gas-phase ligand-exchange reaction VCl₄ + AlH₃ → VHCl₃ + AlH₂Cl by ωB97X-D3(BJ) → length of the newly formed V–H bond in the first product 1.58 Å, Mayer bond index for the V-H bond formed in the first product 0.96, Hirshfeld partial charge on the V atom of the first product 0.35 e, length of the newly formed Al–Cl bond in the second product 2.10 Å, BO_Mayer(Al–Cl) of the new bond in product 2 1.18, Hirshfeld atomic charge of Al in the second reaction product 0.52 e
gaseous VH, name: vanadium monohydride by ωB97X-D3(BJ) → distance between the vanadium and hydrogen atoms 1.697 Å